Calculated properties

Q: What does PBEsol give for Hg substituting for Na in rock-salt NaF (Fm-3m) (1 in 16)?
A: The substitutional energy is 4.6 eV.